First-principles data

crystal & symmetry & case & functional & remark & result \\
\hline
($\bar{1}$11) facet of monoclinic HfO$_{2}$ hydroxylated to 2.3 terminal and 2.3 bridging OH sites per nm² & - & band of the O-H stretch of hydrogen-bonded OH bonded to two Hf (the lower in wavenumber of 2 such; one mode per cell) at the reacting site before the step (O)2HfCl2* + H2O → (O)2HfCl(OH)* + HCl (earlier: HfCl4 binds at O-H and loses Cl as HCl, then the grafted group loses Cl as HCl to another O-H), slab model with a cell area of 1.3 nm² & rev-vdW-DF2 & such values missed their lab check in r2SCAN+rVV10 & harmonic frequency 3032 cm-1 \\
clean 2×1-reconstructed Si(001) surface & - & band of the bend of GeH bonded to three Si (2 modes per cell) at the reacting site after the step GeH4(g) → GeH3* + H* (at neighbouring atoms of two dimers in one row (bare Ge and bare Ge)), slab model with a cell area of 2.4 nm² & r2SCAN+rVV10 & the product may have lower forms & harmonic band position averaged over modes with intensities as weights 573 cm-1; harmonic frequency with H replaced by D 408 cm-1 \\
dimerized 2×1 (100) surface of Si$_{0.5}$Ge$_{0.5}$ with one hydrogen atom chemisorbed on each dimer atom & - & band of the symmetric Si-C stretch of CH3 bonded to Si (one mode per cell) at the reacting site after the step Si-H* + SiMe3(NMe2) → Si-SiMe3* + HNMe2, slab model with a cell area of 1.2 nm² & DFT (PBEsol) & one random arrangement of the alloy; the product may have lower forms & harmonic frequency 613 cm-1 \\
AlN(10-10), with one NH2 on each top Al and one H on each top N & - & band of the Al-N stretch of NH2 bonded to Al and Hf (one mode per cell) at the reacting site after the step N-H* + Hf(NEtMe)4 → N-Hf(NEtMe)3* + HNEtMe, 0.9 nm² cell & DFT (PBEsol) & the product may have lower forms & harmonic frequency 654 cm-1 \\
alpha-quartz O$_{2}$Si & - & potassium-carbon pair (K$_\text{i}$–C$_\text{O}$), charge 0, C1 symmetry, local vibrational mode: the highest of 2, in a phonon gap & HSE06 at r2SCAN's lattice & its lab check passed, but had no case like this & harmonic vibrational frequency 994 cm-1 \\
gaseous RuHCl⁻ & - & quartet, anion of: chlorohydridoruthenium & ωB97X-D3(BJ) & - & harmonic frequency 1 of 4 (lowest to highest) 223 cm-1; harmonic frequency 2 of 4 (lowest to highest) 227 cm-1; harmonic frequency 3 of 4 (lowest to highest) 296 cm-1; harmonic frequency 4 of 4 (lowest to highest) 1639 cm-1 \\
4H-SiC & P63mc & Si on C's site next to vanadium (V, which isn't a vacancy) on Si's site, 4H polytype, charge +2, Cs symmetry, local vibrational mode: the 2nd highest of 5, mostly of atoms other than the defect's Si, in a phonon gap & PBEsol at r2SCAN's lattice & its lab check passed, but had no case like this & harmonic vibrational frequency 693 cm-1 \\
gaseous XeF3⁺ & - & singlet, cation of: xenon trifluoride & ωB97X-D3(BJ) & - & harmonic frequency 1 of 6 (lowest to highest) 214 cm-1; harmonic frequency 2 of 6 (lowest to highest) 231 cm-1; harmonic frequency 3 of 6 (lowest to highest) 344 cm-1; harmonic frequency 4 of 6 (lowest to highest) 644 cm-1; harmonic frequency 5 of 6 (lowest to highest) 699 cm-1; harmonic frequency 6 of 6 (lowest to highest) 707 cm-1 \\